Ba$_3$Ni$_4$Ge$_{16}$ in I4/mmm, #139; PBE; ΔE$_f$: -0.30 eV per atom
titanium carbide in P6$_3$/mmc, #194, at 4 gigapascals; PBEsol; electronic density of states near the Fermi level (within about 0.2 eV): 0.255 states/eV per atom; average v$_F$: 4.379 10⁵ m/s
Ga$_4$PAsSb$_2$ in Amm2, #38; LDA (remark: without LO-TO splitting); maximum zone-center phonon frequency (no LO-TO splitting): 329 cm⁻¹
V$_5$Al$_2$C$_3$ in R$\bar{3}$m, #166, +1.5% shear deformation between [1$\bar{1}$00] and [11$\bar{2}$0]; HISS; electronic density of states near the Fermi level (within about 0.2 eV): 0.366 states/eV per atom